DFT results

Cu₂GaAlO₄ in C2/m, neutral interstitial H, +2.4% biaxial strain in the (101̄0) plane, 32-atom supercell by GGA-PBEsol (remark: doubtful) -> net spin magnetization integrated over the cell 0.125 Bohr magnetons, largest atomic spin magnetic moment 0.027 Bohr magnetons
WMoO₆ in Pmn2₁, sheet, 1-layer by GGA-PBE (remark: doubtful) -> EA 7.67 eV